First-principles data

GaAlSb2 (P-4m2), interstitial C, an ordered alloy, in the growth that favours it most, with chemical potentials relative to the elements of 0 eV for C / r²SCAN+rVV10 with HSE06 band edges (remark: a lower state may be missing; the defect may not keep this charge in a larger cell; not checked against measurements) / formation energy at the VBM for charge state +2 4.18 eV
zinc-blende BP (F-43m), Ag on B's site, in the growth that favours it most, with chemical potentials relative to the elements of 0 eV for Ag and -0.89 eV for B / r²SCAN with HSE06 band edges (remark: not converged with the cell's size; not checked against measurements) / formation energy at the VBM for charge state +1 4.08 eV / formation energy at the VBM for charge state 0 4.77 eV / formation energy at the VBM for charge state -1 5.99 eV / formation energy at the VBM for charge state -2 8.30 eV / energy of defect formation with the Fermi level at the gap centre 4.77 eV
rhombohedral TiBaO3, Ga_Ti defect, in the growth that favours it most, with chemical potentials relative to the elements of -3.99 eV for Ga and -8.9 eV for Ti / r²SCAN with HSE06 band edges (remark: not checked against measurements) / formation energy at the VBM for charge state +1 1.13 eV
Zn7MgSe8 (F-43m, No. 216), Ru_i defect, an ordered alloy, in the growth that favours it most, with chemical potentials relative to the elements of 0 eV for Ru / r²SCAN with HSE06 band edges (remark: a lower state may be missing; not checked against measurements) / formation energy at the VBM for charge state +2 1.01 eV / formation energy at the VBM for charge state +1 2.00 eV / formation energy at the VBM for charge state 0 3.62 eV / formation energy at the VBM for charge state -1 6.46 eV / formation energy at the VBM for charge state -2 9.21 eV / energy of defect formation with the Fermi level at the gap centre 3.25 eV
InAl3As4 (P-43m), Ba on Al's site, an ordered alloy, in the growth that favours it most, with chemical potentials relative to the elements of -2.64 eV for Ba and -1.1 eV for Al / r²SCAN with HSE06 band edges (remark: not converged with the cell's size; not checked against measurements) / formation energy at the VBM for charge state -1 4.04 eV / energy of defect formation with the Fermi level at the gap centre 2.96 eV
Aurivillius-phase SrBi2Ta2O9 (Cmc21), C on O's site, on the 8b site with 1 Ta neighbours at a mean 1.89 Å, in the growth that favours it most, with chemical potentials relative to the elements of -0.5 eV for C and -2.25 eV for O / r²SCAN with HSE06 band edges (remark: an unsure finite-size correction; a lower state may be missing; not checked against measurements) / formation energy at the VBM for charge state +6 -13.40 eV / energy of defect formation with the Fermi level at the gap centre -2.10 eV
AlSb (F-43m), K on Al's site, in the growth that favours it most, with chemical potentials relative to the elements of -1.21 eV for K and -0.43 eV for Al / r²SCAN+rVV10 with HSE06 band edges (remark: not converged with the cell's size; not checked against measurements) / formation energy at the VBM for charge state +2 3.62 eV / formation energy at the VBM for charge state 0 3.25 eV / formation energy at the VBM for charge state -2 5.02 eV